PET-OMat-S+D3(BJ) (machine-learned potential) predicts that CdZnO2 [Cm] has a volume of 14.2 Å³ per atom.
r2SCAN gives tetragonal Al1 Hf2 K1 O6 [P4/mmm] a mean electron mass of 0.38 electron masses.
PBE+D3(BJ) gives rhombohedral Bi1 C2 Ta1 [R3m] a hole mass (harmonic mean over directions) of 0.671 m_e.
PBEsol predicts that a sheet of HfSSe (remark: doubtful) has a calculated band gap of 0.74 eV.